First-principles data

Q: What does r²SCAN+rVV10//rev-vdW-DF2 give for the reaction 1/2 AlH3(N(CH3)3)(g) + 1/2 [Cu(Me-amd)]2(g) → Cu(s) + 1/2 AlH2(Me-amd)(g) + 1/2 HMe-amd(g) + 1/2 N(CH3)3(g) (HMe-amd: N,N'-dimethylacetamidine, Me-amd: N,N'-dimethylacetamidinate) (remark: this method missed its lab check, putting depositions too far uphill)?
A: The electronic reaction energy is -1.06 eV, the reaction free energy with each gas at 1 bar (200 °C) is -1.51 eV, the reaction free energy with each gas at 1 bar (300 °C) is -1.61 eV and the reaction free energy with each gas at 1 bar (400 °C) is -1.71 eV.

Q: What does hybrid DFT (HSE06) give for O vacancy close to the Ge(001)/GeO$_{2}$ interface (0.9 Å into the amorphous GeO2 from interface 2, at a site bonded to 2 Ge) (remark: one site in one model; one charge is only metastable; this method missed its lab check; includes rebonding)?
A: The vertical level above valence band of Ge (charge +1 to 0) is 0.31 eV, the relaxation energy after the vertical transition (charge +1 to 0) is 2.03 eV and the mass-weighted displacement ΔQ between the charge states (+1/0) is 15.2 amu^½ Å.

Q: What does RPBE on r²SCAN geometries give for Pd on Zr's site in amorphous Zr41Si11N48 (mean over sites) (remark: not checked against measurements; a learned potential made the glass)?
A: The substitution energy (against bulk Pd and bulk Zr) is 2.76 eV.

Task: estimate the ωB97M-V/C-PCM//B3LYP-D4 result for the aqueous reaction CH3C(O)OOH + SiF3(SbH2) → CH3COOH + SiF3(OSbH2) (undissociated molecules at 1 mol/L in pure water, no explicit solvent) (remark: checked against only a few measurements).
Answer: Gibbs energy of reaction at 25 °C -428.3 kJ/mol